compound & symmetry & system & functional & remark & top zone-centre optical mode [cm⁻¹] \\
\hline
tetragonal Ti$_2$CN & P4/mmm & [100] axis strained uniaxially by -0.8% & GFN1-xTB (tight binding) & without LO-TO splitting & 498 \\